Calculations on an In atom (with a share of the trapped electrons; neighbours O at 2.15, 2.27 and 2.28 Å; nearest metal In at 3.06 Å; 2.64 Å from the defect) at interstitial H (charge -1; as a hydroxyl; nearest metals Ga at 2.3 Å, Zn at 2.4 Å, In at 2.6 Å, Zn at 2.9 Å and In at 3.0 Å) in underdense amorphous InGaZnO$_4$ of density 4.75 g/cm³ with LAK on r2SCAN geometries (remark: such values missed their lab check, which had only other elements; a learned potential made the glass; metals trap two of the electrons, and in HSE06 such forms are almost never as stable as charge +1) yield a C_Q(¹¹⁵In) of -292 MHz and a η$_Q$ of 0.34.